Computed values

According to r2SCAN, the 99Ru Mössbauer effect in tetragonal Hf2NbRu5B2 (P4/mbm) has a mean IS (vs. metallic Ru) of -0.14 mm/s.

At the r²SCAN+rVV10 shifted to the HSE06 gap level, monoclinic InBr2Cl (Cm) shows an optical absorption edge at 1 μm⁻¹ (direct transitions only) of 3.99 eV, a calculated absorption threshold measured from the band-gap energy of 0.09 eV, an optical absorption edge at 10 μm⁻¹ (direct transitions only) of 4.48 eV, a direct absorption coefficient at 589 nm of 0.00 per μm and an ideal solar cell efficiency for a 0.5 μm thick absorber with direct absorption only of 0.0 %.